DFT results

With DFT-PBE, we obtain for Co2PdPtCu4 (P4mm, tetragonal) (at a pressure of 10 GPa) a calculated band gap of 0.00 eV.

With DFT (LDA), we obtain for Al4Sb3As (P-43m) a calculated band gap of 0.80 eV.